DFT results

Compound, Symmetry, System, Theory, Remark, Result
gaseous Al(NMe3)H3, -, "from the crystal with space group R3m, 1 formula unit per primitive cell, hypothetical packing copied from the Ga analogue", rev-vdW-DF2, -, total dipole moment μ_tot 5.20 D; lowest harmonic frequency 150 cm⁻¹; average Al-N bond distance 2.065 Å
the reaction Ni(EtCp)2* → Ni(EtCp)* + (EtCp)* on Si-terminated NiSi2(111), -, -, rev-vdW-DF2, this method puts whole depositions too far uphill, ΔrE for separately adsorbed species -1.87 eV
"hydroxylated bixbyite In2O3(111), with 3.4 bridging OH per nm²", -, "Si atom (in C3H9Si; bonded to 3 C, and to O of the surface) of the adsorbed product of the step O-H* + SiMe3(NMe2) → O-SiMe3* + HNMe2, coverage 0.56 per nm²", r²SCAN+rVV10, the product may have lower forms, shortest Si–C bond 1.87 Å; maximum bond distance r_max(Si–C) 1.88 Å; Si(adsorbate)-O(surface) bond distance 1.64 Å; height above the topmost non-hydrogen atom of the adsorbate-free surface 1.5 Å
low-density amorphous structure of InGaZnO₄ at 5.53 grams per cubic centimetre, -, "In atom (neighbours O at 2.06, 2.07, 2.11 and 2.38 Å; H at 1.99 Å; nearest metal Zn at 3.21 Å; 1.99 Å from the defect) at interstitial H (charge -1; as H on metal; nearest metals In at 2.0 Å, In at 2.0 Å, Zn at 2.4 Å, Zn at 2.9 Å and In at 3.1 Å)", HSE06 ΔSCF on r²SCAN geometries, "not checked against measurements; a learned potential made the glass; usually not the lowest form at this charge; without the cell's charged background, about 0.2 eV higher per unit of positive charge", In 3d binding energy relative to the average for indium in the defect-free film 0.00 eV
gaseous IrO2Br2, -, name: dibromodioxoiridium, ωB97X-D3(BJ), -, Ir Hirshfeld charge 0.55 e; q_Hirshfeld per O atom -0.22 e; q_Hirshfeld per Br atom -0.06 e; spin population (Hirshfeld) of the iridium atom 0.37; per-atom O Hirshfeld spin population 0.36; per-atom Br Hirshfeld spin population -0.05
"Ti-site co-substituted CaTiO₃ perovskite (1 Mg + 2 Ta, 8-f.u. cell)", -, "lowest arrangement found, stress-free, space group P1, pseudocubic axes a ≤ b ≤ c", DFT (PBEsol), the same calculation in PBEsol on the r2SCAN+rVV10 structure missed its lab check, electronic dielectric constant along a 5.50; b-axis optical permittivity 5.52; optical permittivity ε∞ along c 5.37
a-InGaZnO (In:Ga:Zn = 2:1:1), -, "O atom (bonded to 1 In, 1 Ga and 1 Zn; 3.27 Å from the defect) at interstitial H (charge -1; as H on metal; nearest metals Ga at 1.6 Å, In at 2.1 Å, Ga at 2.9 Å, Ga at 3.3 Å and Ga at 3.7 Å)", DFT (r2SCAN), such values missed their lab check; a learned potential made the glass; usually not the lowest form at this charge; includes a lasting rearrangement of the glass, C_Q (e²qQ/h) of ¹⁷O 5.96 MHz; quadrupole asymmetry parameter η 0.48
"Sb adatom on a free-standing 1T-HfS₂ monolayer with a nearest-neighbour S divacancy across the layer, one vacancy in the top and one in the bottom face", -, -, r²SCAN+rVV10, this method missed its lab check; may not be converged, "E_sheet + E_free atom − E_sheet+atom at the most stable site 4.38 eV; transition-state energy for penetration relative to the free atom -1.91 eV; E_f at the lowest-energy site (μ_Sb = bulk Sb) -1.59 eV; formation energy of the pass-through transition state, referenced to bulk Sb 0.88 eV; ΔE at the most stable site, relative to an adatom on the defect-free sheet -3.91 eV; energy relative to an adatom on the pristine sheet at the transition state for passing through -1.44 eV"
Ti(CH₂)* dissociation to Ti* + CH₂* over Al-terminated Al₃Ti(110), -, -, r²SCAN+rVV10//rev-vdW-DF2, the same calculation in rev-vdW-DF2 missed its lab check; the program warned about an electronic state, "ETS − EIS, with the adsorbed reactant as initial state 0.72 eV"
NbPbS₂, P6₃/mmc, r2SCAN structure, hybrid DFT (HSE06), -, ballistic conductance per unit area across the (0001) plane 0.135 ×10¹⁵ S/m²; ballistic conductance per unit area across the (101̄0) plane 0.375 ×10¹⁵ S/m²; ballistic conductance per unit area across the (112̄0) plane 0.356 ×10¹⁵ S/m²; ballistic conductance per unit area across the (101̄1) plane 0.377 ×10¹⁵ S/m²
bare Ru(0001), -, "surface Ru atom (bonded to 9 Ru, and to W of the adsorbate; 0.1 Å above the adsorbate-free surface's top heavy atom; one of 2 alike) beside the adsorbed product of the step WF4* → WF3* + F* (earlier: WF6 dissociates at its bond to F, then the fragment gives F to the face), coverage 0.99 per nm²", PBEsol ΔSCF on r²SCAN+rVV10 geometries, "its lab check passed, but had no case like this; the product may have lower forms", "Ru 3d5/2 binding energy (referenced to the Fermi level, calibrated to one measured line) 279.70 eV; binding energy offset of the ruthenium 3d5/2 photoemission peak from the substrate's own peak -0.30 eV"
"Si(111), with one H on each top Si atom, after replacing 7.8 H per nm² by I", -, "removal of one surface atom as SiI2(g), 1.15 nm² cell", RPBE//r²SCAN+rVV10, not checked against measurements; an upper bound, "lowest removal energy found among the sites, with any ligands supplied by the surface 2.51 eV"
a-InGaZnO (In:Ga:Zn = 1:3:6), -, "O atom (bonded to 1 In and 3 Zn; 3.54 Å from the defect) at an O vacancy (charge +2; the missing O was bonded to 1 Ga and 3 Zn; nearest metals Zn at 2.1 Å, Ga at 2.3 Å, Zn at 2.5 Å, Zn at 2.6 Å and Zn at 3.1 Å)", HSE06 on r²SCAN geometries, "such values missed their lab check; a learned potential made the glass; includes a lasting rearrangement of the glass; the sign means little, as η is near 1", C_Q (e²qQ/h) of ¹⁷O -3.15 MHz
an O vacancy in amorphous In-Zn oxide (In:Zn = 5:1), -, mean over sites, r²SCAN + transition-state theory, a learned potential made the glass; not checked against measurements, "log10 of the vacancy jump rate in Hz at 100 °C, lowest-barrier jump, charge state +2 5.8; log10 of the vacancy jump rate in Hz at 250 °C, lowest-barrier jump, charge state +2 7.7; log10 of the vacancy jump rate in Hz at 400 °C, lowest-barrier jump, charge state +2 8.9"
gas-phase dissociative ionization e⁻ + MgCp(SH) → MgCp⁺ + SH + 2 e⁻, -, -, r²SCAN-D4//ωB97X-D3(BJ), not checked against measurements, thermochemical reaction threshold ΔE(0 K) 10.16 eV
amorphous gallium-zinc oxide (2:1 Ga:Zn), -, "Zn atom (neighbours O at 1.93, 1.95, 2.08 and 2.10 Å; H at 1.79 Å; nearest metal Zn at 2.94 Å; 1.79 Å from the defect) at interstitial H (charge 0; as H on metal; nearest metals Zn at 1.8 Å, Zn at 1.9 Å, Zn at 2.8 Å, Zn at 3.1 Å and Ga at 3.3 Å)", LAK on r²SCAN geometries, a learned potential made the glass; the isotropic part lacks core polarization; this form is never the stable one in HSE06, isotropic part of the ⁶⁷Zn hyperfine interaction -48.2 MHz; principal value of A(⁶⁷Zn) with the smallest magnitude -30.8 MHz; intermediate-magnitude ⁶⁷Zn A-tensor principal component -51.3 MHz; principal value of A(⁶⁷Zn) with the largest magnitude -62.7 MHz